First-principles data

Compound  Symmetry  Case  Functional  Remark  Electron affinity [eV]
RuInO₄  P2/c  (001) face, thickness t = 5.2 Å  HSE06  not the ground state  5.0
Na4SnSe4  P-421c  (001) surface, 10.9 Å film  HSE06  -  3.7
Ga5PAs3Sb  Imm2  (010) surface, 6.1 Å film  SCAN+rVV10  -  4.8
MgPbF₆  R3̄  (112̄0) face, thickness t = 8.0 Å  PBEsol  -  6.7